SevenNet-0 (machine-learned potential) run on Mo7Ag (P4/mmm), neutral vacancy on the Mo sublattice (site 3 of 3), Mo-rich limit, 32-atom supercell finished: defect formation enthalpy ΔH_f = 2.13 eV
PET-OMAD-S (machine-learned potential) run on CsPbSe3 (P-1) finished: Debye temperature from elastic wave velocities = 112.5 K
r2SCAN+rVV10 run on PbZnS2 (P3m1), S-site Cl (site 4 of 4), 1 out of 16 (remark: doubtful) finished: M_tot per cell = 0.986 μ_B, largest local spin magnetic moment μ_spin = 0.149 μ_B
DFT-LDA run on Ba2MgAl2As4 (010) (C2/m), 8.1-Å-thick slab finished: electron affinity (EA) = 3.49 eV